1. ALD of Mo (thermal mode, substrate Mo(321), reactant 1 Mo((CH3)3CN)2(N(CH3)2)2, reactant 2 HCOOH), doses: 10 Pa for 2 s then 100 Pa for 10 s, with 5 s purges: a mean-field microkinetic model on r²SCAN+rVV10//rev-vdW-DF2 (worse than guessing on published processes) (remark: this model missed its lab check; every site acts as a step edge in the model; the model has no sink for the precursor's carbon, so any that stays limits growth; saturation is unsure, as dense layers rebuild the surface; no growth of Mo, with solid MoO2 favoured; that may be false, as this functional puts deposition too far uphill) net Mo GPC at 300 °C 0.081 atoms/nm²
2. thermal AB-cycle ALD of MoSi2 (A = MoF6, B = SiH4) on Si-terminated tetragonal MoSi2(112), doses: 10 Pa for 2 s then 100 Pa for 10 s, with 5 s purges: a mean-field microkinetic model on optB88-vdW//rev-vdW-DF2 (worse than guessing on published processes) (remark: this model missed its lab check; some by-products' volatility is assumed; saturation is unsure, as dense layers rebuild the surface; no growth of MoSi2; that may be false, as this functional puts deposition too far uphill; not yet steady) net Mo GPC at 100 °C 0.00 atoms/nm², net Si GPC at 100 °C 0.00 atoms/nm²